{"compound": "SrLaAgSTe₂", "space_group": "#63", "system": "substitutional arsenic on the tellurium site, 1/12 substitution", "method": "DFT-r2SCAN", "lattice constant a [Å]": 4.439, "lattice constant b [Å]": 14.56, "lattice constant c [Å]": 10.97, "mean distance from the doped site to its nearest neighbour [Å]": 2.604, "change in volume per atom [%]": -1.207}
{"compound": "In2Al3N5", "space_group": "R3m", "system": "neutral Al vacancy (site 2 of 3), 40-atom cell", "method": "HLE16", "net spin moment of the cell [μB]": 2.975, "largest spin moment on one atom [μB]": 0.609}
{"compound": "Co₄Pd₃", "space_group": "#71", "system": "(100) surface, 6.5 Å slab", "method": "DFT (LDA)", "remark": "doubtful: it includes the strain energy of another functional's geometry", "surface energy [J/m²]": 2.66}
{"compound": "orthorhombic ZnSiN₂", "system": "substitutional antimony on the zinc site, 1/8 substitution", "method": "DFT-PBEsol", "net spin moment of the cell [μB]": 1, "largest spin moment on one atom [μB]": 0.171}
{"compound": "Ag2InSe2S", "space_group": "Cc", "system": "(010) surface, 18.7 Å film", "method": "DFT-r2SCAN", "density of states within about 0.2 eV of the Fermi level [states/eV per atom]": 0.630}
{"compound": "Sc₂InGa₄AlAs₈", "space_group": "#6", "method": "PET-OMat-S (machine-learned potential)", "energy of formation [eV per atom]": -0.42}
{"compound": "Sr₄Pd₈Bi₃Sb", "space_group": "#42", "method": "PET-OMat-S (machine-learned potential)", "volume [Å³ per atom]": 25.0}
{"compound": "CaMg₄Ag₂", "space_group": "#136", "system": "(001) surface, 4.5 Å slab", "method": "DFT-HSE06", "calculated band gap [eV]": 0.00}
{"compound": "Zr₃S", "space_group": "#63", "method": "DFT-HSE06", "density of states within about 0.2 eV of the Fermi level [states/eV per atom]": 0.380}
{"compound": "Pb₄Hf₂Ti₂SeO₁₁", "space_group": "#1", "system": "distant pair", "method": "DFT-HSE06", "shortest distance between the two Se atoms [Å]": 4.841}
{"compound": "FeSb₂O₆", "space_group": "#136", "system": "neutral oxygen vacancy (site 1 of 2), 36-atom supercell", "method": "DFT-HSE06", "remark": "doubtful: the run may have ended in a false, metastable or unconverged electronic or spin state", "density of states within about 0.4 eV of the Fermi level [states/eV per atom]": 0.116, "spin polarisation near the Fermi level [%]": -60.60, "net spin moment of the cell [μB]": 17.18, "largest spin moment on one atom [μB]": 3.916}
{"compound": "Rb₂Ag₄S₃", "space_group": "#12", "system": "substitutional selenium on the sulfur site (site 2 of 3), 1/12 substitution", "method": "DFT-r2SCAN", "lattice constant a [Å]": 18.13, "lattice constant b [Å]": 4.315, "lattice constant c [Å]": 11.88, "mean distance from the doped site to its 3 nearest neighbours [Å]": 2.649, "change in volume per atom [%]": 0.794}